First-principles data

Task: estimate the binary-encounter-Bethe (BEB) theory on G0W0 levels//ωB97X-D3(BJ) result for gaseous N(OH) (name: hydroxonitrogen) (remark: this method missed its lab check).
Answer: maximum total electron-impact ionization cross section 3.69 Å²

Q: What does LAK on r2SCAN geometries give for an O atom (bonded to 3 Ga; 3.13 Å from the defect) at interstitial H (charge +1; as a hydroxyl; nearest metals Ga at 2.3 Å, Zn at 2.6 Å, Zn at 2.6 Å, Ga at 3.0 Å and Zn at 3.3 Å) in amorphous Ga-Zn oxide (Ga:Zn = 2:1) (remark: such values missed their lab check; a learned potential made the glass)?
A: The nuclear quadrupole coupling constant C_Q of ¹⁷O is 5.56 MHz.

Q: What does LDA + Kubo-Greenwood on PBEsol geometries give for randomly placed Ge atoms on Ta sites in Ta (space group Im-3m) (12.0 per 100 lattice sites, atoms at rest, averaged over directions)?
A: The residual electrical resistivity is 66.6 micro-ohm cm and the specific residual resistivity of the defects ρ0/c is 5.5 μΩ cm per % of sites.

Task: estimate the r2SCAN+rVV10 result for the 8-formula-unit CaTiO3 perovskite supercell with 7 Hf substituted for Ti (one quasirandom cell at its zero-stress lattice parameters, P-1 space group, pseudocubic axes ordered a ≤ b ≤ c) (remark: this method missed its lab check).
Answer: fraction of the c-axis ionic permittivity due to the soft mode 0.18

Q: What does HSE06 on r2SCAN geometries give for Ar interstitial at the 30° Shockley partial dislocation in silicon (space group Fd-3m) (Burgers vector 1/6⟨112⟩, line along ⟨110⟩, glide plane (111), core structure: glide set, with its core atoms paired along the line, one defect per 15.4 Å of line) (remark: the same calculation in r2SCAN missed its lab check)?
A: The segregation energy to the dislocation with EF at VBM + 0.16 eV, sign chosen so that positive means attraction is 3.90 eV and the segregation energy to the dislocation with EF at VBM + 1.11 eV, sign chosen so that positive means attraction is 4.03 eV.

Q: What does RPBE on r2SCAN geometries give for vacancy-assisted Nb migration in vanadium aluminum carbide (space group P63/mmc) (substituting for Al, as a complex with a vacant Al site) (remark: the same calculation in r2SCAN missed its lab check)?
A: The activation energy of diffusion at a fixed vacancy concentration is 1.06 eV.

Task: estimate the ωB97X-D3(BJ) result for the HfH(CH3O)3 + AlH3 → HfH2(CH3O)2 + AlH2(CH3O) TS (ligand exchange, gas phase) (singlet pathway).
Answer: magnitude of ν_imag 306 1/cm, Hf–Al bond length (additional bond between the reactants) 2.84 Å, Mayer bond index of the additional Hf–Al bond joining the two reactants 0.31, H–Al bond length (additional bond between the reactants) 1.66 Å, Mayer bond index of the additional H–Al bond joining the two reactants 0.65 and net Hirshfeld charge on the first reactant moiety 0.16 e

Q: What does ωB97M-V//r2SCAN+rVV10 give for the reaction Ga(hfac)* + Hhfac(g) → Ga(hfac)2* + H* (on O) at a top Ga atom (originally bonded to 3 O) on pristine β-Ga2O3(010) (surface unit cell of 1.37 nm²) (remark: not checked against measurements; a state may be metastable; crowded by its periodic images; the surface is metastable, as it has a lower form)?
A: The ΔE_uptake of the ligand is -2.35 eV.

Q: What does r2SCAN on r2SCAN+rVV10 geometries give for a free-standing (100) film of 8 cation layers cut from tetragonal (P42/nmc) Hf0.5Zr0.5O2 (indexed on a 3.6 × 3.6 × 5.2 Å cell, Hf and Zr in alternate planes, at -3% biaxial strain, bare) (remark: not checked against measurements; the film left that phase as it relaxed, and what it became depends on the search)?
A: The abs(E_vac(top face) − E_vac(bottom face)) is 0.00 eV.

Q: What does harmonic transition-state theory on optB88-vdW//rev-vdW-DF2 give for the surface step RuHCl3* + H* → RuCl3* + H2* on the Al/Ru-terminated (110) face of RuAl (remark: the same calculation in rev-vdW-DF2 missed its lab check on barriers; the path's real top is probably higher; probably too high; only an estimate, as no saddle converged)?
A: The log10 k_fwd (s⁻¹ per site, unit coverages) at 200 °C is 4.4, the log10 k_fwd (s⁻¹ per site, unit coverages) at 300 °C is 6.2, the log10 k_fwd (s⁻¹ per site, unit coverages) at 400 °C is 7.4 and the log10 of the backward rate constant in site⁻¹ s⁻¹ at 300 °C and unit coverages is 11.7.

Q: What does ωB97X-D3(BJ) give for the gas-phase oxidative addition NbCp(CO)3 + HI → NbHCpI(CO)3?
A: The ΔS_rxn at 298 K and 1 bar is -154.6 J/(mol K) and the ΔZPVE from reactants to products is 9.0 kJ/mol.

Q: What does ωB97M-V//r2SCAN+rVV10 give for the reaction SiH2Cl2(g) + H* → SiH2Cl* + HCl(g) (exchange with a surface group; the molecule's Cl atom bonds to the surface group's H atom, and the rest of the molecule stays on the surface) at a surface N adatom on H-covered GaN(0001)-2×2 with N adatoms (1.05 nm² cell) (remark: not checked against measurements; a higher saddle may lie on the way; the saddle covers only a later part of the step; the saddle covers only part of the step; the saddle may be that of another motion)?
A: The energy barrier of the reverse surface reaction, from adsorbed products is -0.05 eV.